DFT results

We ran PBEsol on MgCd3TeSe3 (Cm) and found that its lattice constant a is 16.08 Å, its lattice constant b is 4.366 Å, its lattice constant c is 7.534 Å, its density is 5.161 g/cm³, its mean distance to the nearest neighbour is 2.637 Å and its β of the conventional cell is 117.9 °.
We ran HSE06 on Pb4CdSe5 (R-3m) and found that its lattice constant a is 4.292 Å, its lattice constant c is 52.54 Å, its density is 7.940 g/cm³ and its mean distance to the nearest neighbour is 3.016 Å.
When Mg2CdZnS4 (Cm) is calculated with r2SCAN, the lattice constant a is 6.923 Å, the lattice constant b is 11.97 Å, the lattice constant c is 13.19 Å, the density is 3.281 g/cm³, the mean distance to the nearest neighbour is 2.401 Å and the β of the conventional cell is 99.95 °.
We ran r2SCAN on V5Ge3 (P6_3/mcm) (ε_biax = +3% in the (0001) plane) (remark: doubtful) and found that its lattice constant a is 7.481 Å, its lattice constant c is 4.919 Å, its density is 6.584 g/cm³, its mean distance to the nearest neighbour is 2.524 Å, its shortest distance from Ge to its first shell of neighbours is 2.545 Å and its longest distance from Ge to its first shell of neighbours is 2.991 Å. Experimentally, unstrained V5Ge3 (Mn5Si3 type, P63/mcm) has a = 7.29 Å.
We ran r²SCAN+D3(BJ) on Bi3Se4 (R-3m) (under 1.5 GPa) and found that its lattice constant a is 4.304 Å, its lattice constant c is 36.57 Å, its density is 8.007 g/cm³, its mean distance to the nearest neighbour is 2.891 Å, its shortest distance from Se to its first shell of neighbours is 2.842 Å and its longest distance from Se to its first shell of neighbours is 3.132 Å. When Bi3Se4 (rhombohedral, related to tetradymite, R-3m) at ambient pressure is measured, a = 4.23, c = 40.5 Å (hexagonal axes, electron diffraction).
When Cd3Zn4SSe6 (Cm) is calculated with HSE06, the lattice constant a is 13.74 Å, the lattice constant b is 4.113 Å, the lattice constant c is 12.43 Å, the density is 5.247 g/cm³, the mean distance to the nearest neighbour is 2.485 Å and the β of the conventional cell is 95.73 °.
We ran r²SCAN+D3(BJ) on C3HITe3 (P2_1/c) (under 4 GPa) and found that its lattice constant a is 3.993 Å, its lattice constant b is 11.39 Å, its lattice constant c is 14.64 Å, its density is 5.461 g/cm³, its mean distance to the nearest neighbour is 1.724 Å and its mean distance from the I site to its first shell of neighbours is 2.132 Å.
We ran r2SCAN on KLaHfTiO6 (F-43m) and found that its lattice constant a is 8.005 Å, its density is 6.478 g/cm³ and its mean distance to the nearest neighbour is 2.136 Å.
We ran HSE06 on ScIn3AlN5 (Imm2) and found that its lattice constant a is 3.429 Å, its lattice constant b is 3.430 Å, its lattice constant c is 24.00 Å, its density is 5.724 g/cm³ and its mean distance to the nearest neighbour is 2.074 Å.
When Hf8NiPd (P4/mmm) (+1% strain applied along the [110] axis) is calculated with r2SCAN, the lattice constant a is 3.187 Å, the lattice constant c is 19.79 Å, the density is 13.16 g/cm³, the mean distance to the nearest neighbour is 2.912 Å, the shortest distance from Hf to its first shell of neighbours is 2.746 Å and the longest distance from Hf to its first shell of neighbours is 3.563 Å.
We ran r2SCAN on wurtzite cadmium monoxide (wurtzite starting geometry) and found that its lattice constant a is 3.665 Å, its lattice constant c is 5.663 Å, its density is 6.473 g/cm³, its mean distance to the nearest neighbour is 2.200 Å and its shortest distance from Cd to another atom is 2.200 Å. Measurements on CdO (cubic, Fm-3m) find a density of 8150 kg/m³ (298 K).
When trilead tetraoxide (Pbam) (+0.5% strain applied along the [100] axis) is calculated with HSE06, the lattice constant a is 7.182 Å, the lattice constant b is 9.938 Å, the lattice constant c is 3.438 Å, the density is 9.278 g/cm³, the mean distance to the nearest neighbour is 2.204 Å and the shortest distance from O to its first shell of neighbours is 2.143 Å. When unstrained Pb3O4 (minium, P42/mbc) is measured, the density is 9100 kg/m³, or 9.1 g/cm³.
When Y4CdAuZn2 (Pmm2) is calculated with r2SCAN, the lattice constant a is 3.626 Å, the lattice constant b is 5.105 Å, the lattice constant c is 10.18 Å, the density is 7.010 g/cm³ and the mean distance to the nearest neighbour is 3.085 Å.
We ran r2SCAN on In3Al2P3Sb2 (Imm2) (+0.5% strain applied along the [100] axis) and found that its lattice constant a is 4.264 Å, its lattice constant b is 4.243 Å, its lattice constant c is 29.82 Å, its density is 4.522 g/cm³, its mean distance to the nearest neighbour is 2.553 Å and its shortest distance from Al to its first shell of neighbours is 2.436 Å.
We ran r²SCAN+D3(BJ) on SbAs5S3Se6 (Cm) (+3% strain applied along the [100] axis) and found that its lattice constant a is 6.726 Å, its lattice constant b is 11.21 Å, its lattice constant c is 9.675 Å, its density is 4.994 g/cm³, its mean distance to the nearest neighbour is 2.454 Å and its shortest distance from S to its first shell of neighbours is 2.353 Å.
We ran r2SCAN on CuScSeTe (R3m) (-4.5% uniaxial strain along [11-20]) and found that its lattice constant a is 4.362 Å, its lattice constant c is 20.16 Å, its density is 4.891 g/cm³, its mean distance to the nearest neighbour is 2.562 Å, its shortest distance from Se to its first shell of neighbours is 2.536 Å and its longest distance from Se to its first shell of neighbours is 2.644 Å.
When CdHg2ZnTe4 (I-4) (ε_biax = +1.6% in the (001) plane) is calculated with HSE06, the lattice constant a is 6.556 Å, the lattice constant c is 12.66 Å, the density is 6.647 g/cm³, the mean distance to the nearest neighbour is 2.747 Å, the shortest distance from Cd to its first shell of neighbours is 2.845 Å and the longest distance from Cd to its first shell of neighbours is 2.845 Å.
We ran r²SCAN+D3(BJ) on Hf2PtS2Se4 (Cm) (+1% strain applied along the [001] axis) and found that its lattice constant a is 13.76 Å, its lattice constant b is 3.677 Å, its lattice constant c is 8.699 Å, its density is 7.381 g/cm³, its mean distance to the nearest neighbour is 2.513 Å and its shortest distance from Se to its first shell of neighbours is 2.516 Å.
When SnCu3O4 (Pc) is calculated with PBEsol, the lattice constant a is 5.494 Å, the lattice constant b is 6.345 Å, the lattice constant c is 5.907 Å, the density is 6.395 g/cm³, the mean distance to the nearest neighbour is 1.943 Å and the β of the conventional cell is 109.7 °.
When VZr5C6 (C2/m) is calculated with r2SCAN, the lattice constant a is 5.669 Å, the lattice constant b is 9.818 Å, the lattice constant c is 5.667 Å, the density is 6.468 g/cm³, the mean distance to the nearest neighbour is 2.269 Å and the β of the conventional cell is 109.5 °.
We ran r2SCAN on tetragonal trinickel phosphide (+1.2% strain applied along the [001] axis) and found that its lattice constant a is 8.829 Å, its lattice constant c is 4.377 Å, its density is 8.062 g/cm³, its mean distance to the nearest neighbour is 2.212 Å, its shortest distance from Ni to its first shell of neighbours is 2.189 Å and its longest distance from Ni to its first shell of neighbours is 2.969 Å. As measured, unstrained Ni3P (I-4) has a = 8.95, c = 4.386 Å (powder, X-ray diffraction) and a density of 7.66 g/cm³ (X-ray).
When NaLiSn4Cl10 (I422) (under 6 GPa) is calculated with r2SCAN, the lattice constant a is 7.393 Å, the lattice constant c is 12.68 Å, the density is 4.118 g/cm³, the mean distance to the nearest neighbour is 2.689 Å, the shortest distance from Li to its first shell of neighbours is 2.898 Å and the longest distance from Li to its first shell of neighbours is 2.898 Å.
When TaNi3Si5 (Imm2) is calculated with r2SCAN, the lattice constant a is 3.824 Å, the lattice constant b is 11.83 Å, the lattice constant c is 5.502 Å, the density is 6.635 g/cm³ and the mean distance to the nearest neighbour is 2.336 Å.
When Ta2W3C2N3 (Amm2) (ε_biax = -3% in the (010) plane) is calculated with r2SCAN, the lattice constant a is 2.767 Å, the lattice constant b is 2.979 Å, the lattice constant c is 24.59 Å, the density is 16.05 g/cm³, the mean distance to the nearest neighbour is 2.153 Å and the shortest distance from N to its first shell of neighbours is 2.136 Å.
We ran PBEsol on Ir3Co (Imm2) (magnetic configuration: parallel) and found that its lattice constant a is 2.694 Å, its lattice constant b is 8.559 Å, its lattice constant c is 4.639 Å, its density is 19.73 g/cm³ and its mean distance to the nearest neighbour is 2.634 Å.
When NaCaLuH6 (P-6) (ε_biax = -0.8% in the (11-20) plane) is calculated with HSE06, the lattice constant a is 5.743 Å, the lattice constant c is 3.378 Å, the density is 4.176 g/cm³, the mean distance to the nearest neighbour is 2.186 Å, the shortest distance from H to its first shell of neighbours is 2.164 Å and the longest distance from H to its first shell of neighbours is 2.603 Å.
We ran r²SCAN+D3(BJ) on C4H16Cl4FeN2 (P2_1/c) (under 0.5 GPa) and found that its lattice constant a is 7.631 Å, its lattice constant b is 10.96 Å, its lattice constant c is 15.23 Å, its density is 1.668 g/cm³, its mean distance to the nearest neighbour is 1.283 Å and its shortest distance from Fe to its first shell of neighbours is 2.271 Å.
When Sr3Ca5Ni2S12 (R32) is calculated with r2SCAN, the lattice constant a is 11.15 Å, the lattice constant c is 13.50 Å, the density is 3.308 g/cm³, the mean distance to the nearest neighbour is 2.549 Å, the shortest distance from Ca to its first shell of neighbours is 2.752 Å and the longest distance from Ca to its first shell of neighbours is 3.594 Å.
When LiPd2VO4 (P4/nmm) is calculated with PBE+U, the lattice constant a is 6.906 Å and the lattice constant c is 4.179 Å.
When Yb6O6SeS2 (P-31m) is calculated with r2SCAN, the lattice constant a is 6.428 Å, the lattice constant c is 6.541 Å, the density is 9.063 g/cm³ and the mean distance to the nearest neighbour is 2.328 Å.
We ran r2SCAN on Nb5V2 (I4/mmm) and found that its lattice constant a is 3.225 Å, its lattice constant c is 22.48 Å, its density is 8.046 g/cm³ and its mean distance to the nearest neighbour is 2.765 Å.
When C2H6N4Se2 (P2_1/c) (ε_biax = +1% in the (001) plane) is calculated with r²SCAN+D3(BJ), the lattice constant a is 6.312 Å, the lattice constant b is 4.763 Å, the lattice constant c is 11.85 Å, the density is 2.539 g/cm³, the mean distance to the nearest neighbour is 1.184 Å and the shortest distance from C to its first shell of neighbours is 1.313 Å.